Calculated properties

With r²SCAN+rVV10, we obtain for a neutral Sb atom on N's site in H-covered GaN(000-1) (H on three top atoms in four, 1.05 nm² cell) (remark: includes a rearrangement of the surface) a Bader charge of the Sb atom (in the top atomic layer (a covered site)) of -0.13 e, a Bader charge of the Sb atom (in the top atomic layer (a threefold site)) of -0.60 e, a QTAIM charge of the Sb atom in the third atomic layer of -0.75 e and a QTAIM charge of the Sb atom in the fifth atomic layer of -0.70 e.
With r²SCAN+rVV10, we obtain for a Sb atom occupying a S lattice site in Ge₄Se₃S [No. 2] (alloy with ordered site occupancies) a Bader charge on Sb for defect charge state q = 0 of -0.14 e and a Bader charge on Sb for defect charge state q = -1 of -0.24 e.